Simulation summary

Task: estimate the DFT-r2SCAN result for MnNi2Ir intermetallic in P4/mmm.
Answer: imaginary part of the interband dielectric function at 0.5 eV 77, imaginary part of the interband dielectric function at 0.75 eV 46, imaginary part of the interband dielectric function at 1 eV 52, imaginary part of the interband dielectric function at 1.25 eV 38, imaginary part of the interband dielectric function at 1.5 eV 32 and imaginary part of the interband dielectric function at 2 eV 30

Task: estimate the DFT-r2SCAN result for BaAg2In2 in I4/mmm.
Answer: imaginary part of the interband dielectric function at 3 eV 4.7 and imaginary part of the interband dielectric function at 5 eV 4.6

Task: estimate the DFT-r2SCAN result for MgZr3Rh2 intermetallic in P4mm.
Answer: imaginary part of the interband dielectric function at 3 eV 16 and imaginary part of the interband dielectric function at 5 eV 10

Task: estimate the DFT-r2SCAN result for Ti2NbCu2Zn5 in P4/mbm.
Answer: imaginary part of the interband dielectric function at 3 eV 13 and imaginary part of the interband dielectric function at 5 eV 10

Task: estimate the DFT-r2SCAN result for Fe2Pt3Cu in P4/mmm.
Answer: imaginary part of the interband dielectric function at 3 eV 16 and imaginary part of the interband dielectric function at 5 eV 6.0

Task: estimate the DFT-r2SCAN result for HfRu2Zn intermetallic in P4/mmm.
Answer: imaginary part of the interband dielectric function at 0.5 eV 65, imaginary part of the interband dielectric function at 0.75 eV 50, imaginary part of the interband dielectric function at 1 eV 33, imaginary part of the interband dielectric function at 1.25 eV 22, imaginary part of the interband dielectric function at 1.5 eV 15 and imaginary part of the interband dielectric function at 2 eV 8.5

Q: What does DFT-r2SCAN give for Sr4MgIn intermetallic in P4/mmm?
A: The imaginary part of the interband dielectric function at 0.5 eV is 76, the imaginary part of the interband dielectric function at 0.75 eV is 39, the imaginary part of the interband dielectric function at 1 eV is 29, the imaginary part of the interband dielectric function at 1.25 eV is 18, the imaginary part of the interband dielectric function at 1.5 eV is 12 and the imaginary part of the interband dielectric function at 2 eV is 5.5.

Q: What does DFT-r2SCAN give for Ba2AuAl7 in P-4m2?
A: The imaginary part of the interband dielectric function at 3 eV is 16 and the imaginary part of the interband dielectric function at 5 eV is 4.8.

Task: estimate the DFT-r2SCAN result for Mg3TiIr4 intermetallic in P4/mmm.
Answer: imaginary part of the interband dielectric function at 3 eV 15 and imaginary part of the interband dielectric function at 5 eV 8.2

Task: estimate the r2SCAN+rVV10 result for Ba2Pd2Bi3 in Cmcm.
Answer: imaginary part of the interband dielectric function at 3 eV 11 and imaginary part of the interband dielectric function at 5 eV 5.9

Q: What does DFT-r2SCAN give for yttrium manganese boride (YMn3B2) in P6/mmm?
A: The imaginary part of the interband dielectric function at 3 eV is 11 and the imaginary part of the interband dielectric function at 5 eV is 8.7.

Q: What does DFT-r2SCAN give for La2Rh2Ag intermetallic in Immm?
A: The imaginary part of the interband dielectric function at 0.5 eV is 19, the imaginary part of the interband dielectric function at 0.75 eV is 27, the imaginary part of the interband dielectric function at 1 eV is 36, the imaginary part of the interband dielectric function at 1.25 eV is 20, the imaginary part of the interband dielectric function at 1.5 eV is 22 and the imaginary part of the interband dielectric function at 2 eV is 19.

Q: What does DFT-r2SCAN give for erbium rhodium boride (ErRh3B2) in P6/mmm?
A: The imaginary part of the interband dielectric function at 0.5 eV is 48, the imaginary part of the interband dielectric function at 0.75 eV is 37, the imaginary part of the interband dielectric function at 1 eV is 28, the imaginary part of the interband dielectric function at 1.25 eV is 25, the imaginary part of the interband dielectric function at 1.5 eV is 25 and the imaginary part of the interband dielectric function at 2 eV is 15.

Q: What does DFT-r2SCAN give for Y5P4S in I4/m?
A: The imaginary part of the interband dielectric function at 3 eV is 8.1 and the imaginary part of the interband dielectric function at 5 eV is 8.5.

Task: estimate the DFT-r2SCAN result for ZrTi2Ni in Cmcm.
Answer: imaginary part of the interband dielectric function at 3 eV 19 and imaginary part of the interband dielectric function at 5 eV 8.7

Q: What does DFT-r2SCAN give for yttrium boride (YB6) in Pm-3m?
A: The imaginary part of the interband dielectric function at 3 eV is 6.1 and the imaginary part of the interband dielectric function at 5 eV is 7.7.

Task: estimate the DFT-r2SCAN result for palladium zinc phosphide (Pd7ZnP2) in I4/mmm.
Answer: imaginary part of the interband dielectric function at 0.5 eV 52, imaginary part of the interband dielectric function at 0.75 eV 25, imaginary part of the interband dielectric function at 1 eV 30, imaginary part of the interband dielectric function at 1.25 eV 30, imaginary part of the interband dielectric function at 1.5 eV 28 and imaginary part of the interband dielectric function at 2 eV 18

Task: estimate the DFT-r2SCAN result for Ca5ZnIn4 intermetallic in P4/mmm.
Answer: imaginary part of the interband dielectric function at 3 eV 7.5 and imaginary part of the interband dielectric function at 5 eV 4.6

Task: estimate the DFT-r2SCAN result for Fe3Rh4Si in I4/mmm.
Answer: imaginary part of the interband dielectric function at 0.5 eV 48, imaginary part of the interband dielectric function at 0.75 eV 30, imaginary part of the interband dielectric function at 1 eV 25, imaginary part of the interband dielectric function at 1.25 eV 25, imaginary part of the interband dielectric function at 1.5 eV 23 and imaginary part of the interband dielectric function at 2 eV 25

Q: What does DFT-r2SCAN give for Nb5W in Cmmm?
A: The imaginary part of the interband dielectric function at 0.5 eV is 55, the imaginary part of the interband dielectric function at 0.75 eV is 18, the imaginary part of the interband dielectric function at 1 eV is 13, the imaginary part of the interband dielectric function at 1.25 eV is 14, the imaginary part of the interband dielectric function at 1.5 eV is 16 and the imaginary part of the interband dielectric function at 2 eV is 21.

Q: What does DFT-r2SCAN give for barium palladium germanide (BaPd2Ge2) in P4/nmm?
A: The imaginary part of the interband dielectric function at 3 eV is 5.1 and the imaginary part of the interband dielectric function at 5 eV is 7.6.

Q: What does DFT-r2SCAN give for Y7Ir2Te2 in Imm2?
A: The imaginary part of the interband dielectric function at 3 eV is 10 and the imaginary part of the interband dielectric function at 5 eV is 7.6.

Q: What does DFT-r2SCAN give for C15 TiCo2 in Fd-3m?
A: The imaginary part of the interband dielectric function at 0.5 eV is 86, the imaginary part of the interband dielectric function at 0.75 eV is 74, the imaginary part of the interband dielectric function at 1 eV is 67, the imaginary part of the interband dielectric function at 1.25 eV is 47, the imaginary part of the interband dielectric function at 1.5 eV is 33 and the imaginary part of the interband dielectric function at 2 eV is 23.

Q: What does DFT-r2SCAN give for La2Pd4AuSn3 intermetallic in P-4m2?
A: The imaginary part of the interband dielectric function at 0.5 eV is 72, the imaginary part of the interband dielectric function at 0.75 eV is 44, the imaginary part of the interband dielectric function at 1 eV is 26, the imaginary part of the interband dielectric function at 1.25 eV is 19, the imaginary part of the interband dielectric function at 1.5 eV is 13 and the imaginary part of the interband dielectric function at 2 eV is 13.